diamond cubic Si, (F_i–Pt_Si) defect complex, ground-state configuration in each charge state by HSE06 → relaxation volume in charge state 0 11.3 Å³, lowest (most negative or least positive) strain derivative of the formation energy among defect orientations, (001) biaxial tension, q = 0 -132 meV/%, upper bound over defect orientations of the formation energy change per unit tensile biaxial strain in the (001) plane, defect charge 0 4 meV/%, rate of change of the formation energy with uniaxial-stress tensile strain along [110], q = 0, lowest value over orientations -132 meV/%, dE_f/dε for uniaxial stress ∥ [110] (ε > 0 in tension, q = 0, max. over orientations) 10 meV/%
4H-SiC, (Ti_Si–Mg_Si) defect complex, ground-state configuration in each charge state by HSE06 (remark: the spin is unsure; not checked against measurements) → relaxation volume in charge state 0 12.8 Å³, rate of change of formation energy with (001) in-plane biaxial tensile strain at charge 0 -348 meV/%, rate of change of the formation energy with uniaxial-stress tensile strain along [100], q = 0, lowest value over orientations -160 meV/%, dE_f/dε for uniaxial stress ∥ [100] (ε > 0 in tension, q = 0, max. over orientations) -118 meV/%
monoclinic ZrO2 in P2_1/c, (Ga_Zr–Al_Zr) defect complex, ground-state configuration in each charge state by r2SCAN (remark: not checked against measurements) → relaxation volume in charge state 0 -3.7 Å³, rate of change of formation energy with (001) in-plane biaxial tensile strain at charge 0 237 meV/%, ∂E_form/∂ε for [100] uniaxial loading with free lateral relaxation, tensile strain positive, charge 0 60 meV/%
2H-AlN, (Y_Al–Si_Al) defect complex, ground-state configuration in each charge state by HSE06 (remark: not checked against measurements) → relaxation volume in charge state 0 10.6 Å³, rate of change of formation energy with (001) in-plane biaxial tensile strain at charge 0 -224 meV/%, rate of change of the formation energy with uniaxial-stress tensile strain along [100], q = 0, lowest value over orientations -98 meV/%, dE_f/dε for uniaxial stress ∥ [100] (ε > 0 in tension, q = 0, max. over orientations) -51 meV/%
HfSiO4 in I4_1/amd, (Al_Si–Al_Si) defect complex, ground-state configuration in each charge state by HSE06 (remark: the pair may not be bound; not checked against measurements) → relaxation volume for q = -2, E_F at the VBM 10.8 Å³, V_rel (q = -2, E_F = CBM) 2.9 Å³, dE_f/dε_∥ ((001) biaxial strain, tension positive, charge state -2, E_F = E_VBM) -80 meV/%, strain derivative of the defect formation energy for uniaxial stress along [100] (tensile strain positive), charge state -2, E_F at the VBM, minimum over defect orientations -39 meV/%, max. dE_f/dε over orientations (uniaxial stress ∥ [100], tensile ε > 0, q = -2, E_F = E_VBM) -38 meV/%
zinc-blende GaAs, (Be_Ga–As_Ga) defect complex, ground-state configuration in each charge state by HSE06 → relaxation volume in charge state 0 -6.5 Å³, rate of change of formation energy with (001) in-plane biaxial tensile strain at charge 0 34 meV/%, rate of change of the formation energy with uniaxial-stress tensile strain along [110], q = 0, lowest value over orientations 11 meV/%, dE_f/dε for uniaxial stress ∥ [110] (ε > 0 in tension, q = 0, max. over orientations) 22 meV/%
alpha-Al2O3 in R-3c, (H_i–Zn_Al) defect complex, ground-state configuration in each charge state by HSEsol (remark: not checked against measurements) → relaxation volume for q = +2, E_F at the VBM 10.5 Å³, V_rel (q = +2, E_F = CBM) 26.3 Å³
β-Ga2O3, (Ge_Ga–C_O) defect complex, ground-state configuration in each charge state by r2SCAN (remark: not checked against measurements) → relaxation volume for q = -1, E_F at the VBM 8.0 Å³, V_rel (q = -1, E_F = CBM) 0.8 Å³, dE_f/dε_∥ ((001) biaxial strain, tension positive, charge state -1, E_F = E_VBM) -144 meV/%, dE^f/dε under [100] uniaxial tension, charge state -1, E_F = E_V -65 meV/%
diamond-cubic Ge, (Li_i–B_Ge) defect complex, ground-state configuration in each charge state by r2SCAN → relaxation volume in charge state 0 -14.3 Å³, rate of change of formation energy with (001) in-plane biaxial tensile strain at charge 0 84 meV/%, rate of change of the formation energy with uniaxial-stress tensile strain along [110], q = 0, lowest value over orientations 36 meV/%, dE_f/dε for uniaxial stress ∥ [110] (ε > 0 in tension, q = 0, max. over orientations) 46 meV/%
Ti5Si3 in P63/mcm, B trapped at a vacancy of Si, B next to 9 Ti by r2SCAN (remark: rough, from a coarse k-mesh) → Ω_rel -7.2 Å³
tungsten silicide W5Si3 in I4/mcm, additional atom of tungsten, kick-out configuration on an Si site by r2SCAN → relaxation volume in a 192-site supercell 22.8 Å³, separation between the defect atom and its nearest Si neighbour 2.45 Å
CaF2 in Fm-3m, Zn on Ca's site next to a vacancy of Ca, in the lowest form on its migration path by HSE06 (remark: a rival form or path lies close; not checked against measurements) → relaxation volume for q = -2, E_F at the VBM 13.3 Å³, V_rel (q = -2, E_F = CBM) -11.1 Å³
monoclinic HfO2 in P2_1/c, (Zr_Hf–F_O) defect complex, ground-state configuration in each charge state by r2SCAN (remark: not checked against measurements) → relaxation volume in charge state 0 3.6 Å³
diamond (C), (N_C–Mg_C) defect complex, ground-state configuration in each charge state by DD-r2SCAN → relaxation volume for q = -1, E_F at the VBM 10.1 Å³, V_rel (q = -1, E_F = CBM) 9.2 Å³, dE_f/dε_∥ ((001) biaxial strain, tension positive, charge state -1, E_F = E_VBM) -527 meV/%, strain derivative of the defect formation energy for uniaxial stress along [110] (tensile strain positive), charge state -1, E_F at the VBM, minimum over defect orientations -264 meV/%, max. dE_f/dε over orientations (uniaxial stress ∥ [110], tensile ε > 0, q = -1, E_F = E_VBM) -258 meV/%
α-quartz SiO2 in P3_221, (Ga_Si–Al_Si) defect complex, ground-state configuration in each charge state by HSE06 (remark: not checked against measurements) → relaxation volume for q = -1, E_F at the VBM 19.1 Å³, V_rel (q = -1, E_F = CBM) 2.3 Å³
BN in F-43m, (Vac_B–Si_B) defect complex, ground-state configuration in each charge state by HSE06 (remark: not checked against measurements) → relaxation volume in charge state 0 7.7 Å³, lowest (most negative or least positive) strain derivative of the formation energy among defect orientations, (001) biaxial tension, q = 0 -338 meV/%, upper bound over defect orientations of the formation energy change per unit tensile biaxial strain in the (001) plane, defect charge 0 -227 meV/%, rate of change of the formation energy with uniaxial-stress tensile strain along [110], q = 0, lowest value over orientations -182 meV/%, dE_f/dε for uniaxial stress ∥ [110] (ε > 0 in tension, q = 0, max. over orientations) -111 meV/%
C-type Y2O3, (N_O–Al_Y) defect complex, ground-state configuration in each charge state by HSE06 (remark: not checked against measurements) → relaxation volume for q = +2, E_F at the VBM -3.4 Å³, V_rel (q = +2, E_F = CBM) 5.9 Å³
zinc-blende AlAs, (Be_Al–Be_Al) defect complex, ground-state configuration in each charge state by HSEsol (remark: the pair may not be bound; not checked against measurements) → relaxation volume for q = -2, E_F at the VBM -21.0 Å³, V_rel (q = -2, E_F = CBM) -14.5 Å³, dE_f/dε_∥ ((001) biaxial strain, tension positive, charge state -2, E_F = E_VBM) 104 meV/%, dE^f/dε under [110] uniaxial tension, charge state -2, E_F = E_V 51 meV/%
rhombohedral LaAlO3 in R-3c, Fe on Al's site, in its lowest form at each charge by DD-r2SCAN (remark: rough, as the host's stress is far from linear; not checked against measurements) → relaxation volume in charge state 0 6.6 Å³
tantalum silicide TaSi2 in P6_222, B_i, energetically preferred site, B with 4 Si and 4 Ta neighbors by r2SCAN (remark: rough, from a coarse k-mesh) → Ω_rel 5.8 Å³
ZrSiO4 in I41/amd, La on Zr's site next to interstitial H, in its lowest form at each charge by r2SCAN (remark: not checked against measurements) → relaxation volume in charge state 0 19.0 Å³, rate of change of formation energy with (001) in-plane biaxial tensile strain at charge 0 -377 meV/%, rate of change of the formation energy with uniaxial-stress tensile strain along [100], q = 0, lowest value over orientations -214 meV/%, dE_f/dε for uniaxial stress ∥ [100] (ε > 0 in tension, q = 0, max. over orientations) -146 meV/%
cubic TaC, Re_Ta by RPBE (remark: not checked against measurements) → Ω_rel -2.0 Å³, formation energy sensitivity to equibiaxial tensile strain in the (001) plane, ∂E_form/∂ε 65 meV/%, dE_f/dε (uniaxial stress ∥ [100], tensile ε > 0) 28 meV/%
quartz-type GeO2, (N_O–N_O) defect complex, ground-state configuration in each charge state by HSE06 (remark: not checked against measurements) → relaxation volume in charge state 0 -22.1 Å³, rate of change of formation energy with (001) in-plane biaxial tensile strain at charge 0 107 meV/%, rate of change of the formation energy with uniaxial-stress tensile strain along [100], q = 0, lowest value over orientations -29 meV/%, dE_f/dε for uniaxial stress ∥ [100] (ε > 0 in tension, q = 0, max. over orientations) 113 meV/%
Ta4N3 in I4/mmm, interstitial F, most stable site, F next to 5 Ta and 3 N by r2SCAN (remark: rough, from a coarse k-mesh) → Ω_rel 6.6 Å³